DFT results

| Compound | Space group | System | Functional | Remark | a_iso(⁶⁷Zn) [MHz] | Zn-67 anisotropic HFCC A_dip (A∥ = A_iso + 2A_dip) [MHz] |
|---|---|---|---|---|---|---|
| wurtzite ZnO | P6_3mc, #186 | Tc dopant on a Zn site, charge +3, spin 1, about C3v symmetry, nucleus: Zn with 4 O at 1.90 to 2.24 Å, 3.11 Å from the atom with the most spin, mean of 3 alike | DD-PBE0 on HSE06 geometries | the isotropic part lacks core polarization | 6.99 | 0.38 |
| bixbyite Y2O3 | - | Zn dopant on an Y site, charge +1, spin 1, on the Y site with 6 O at a mean 2.28 Å, about C2 symmetry, nucleus: Zn with 4 O at 2.00 to 2.17 Å, part of the defect, 2.8 Å from the atom with the most spin | PBEsol on HSE06 geometries | a lower, rearranged state exists; the isotropic part lacks core polarization | -7.53 | -0.51 |
| α-Al2O3 | R-3c | Zn on Al's site next to Zn on Al's site, charge +1, spin 3/2, about C1 symmetry, nucleus: Zn with 6 O at 1.92 to 2.08 Å, part of the defect, 1.99 Å from the atom with the most spin | HSE | the ground state is unsure; the isotropic part lacks core polarization | -34.2 | -4.26 |
| cubic diamond (C) | - | Zn on a lattice site, charge 0, spin 1, about C2v symmetry, nucleus: Zn with 4 C at 1.78 to 1.84 Å, part of the defect, 1.84 Å from the atom with the most spin | PBEsol on HSE06 geometries | the isotropic part lacks core polarization | -12.6 | -10.8 |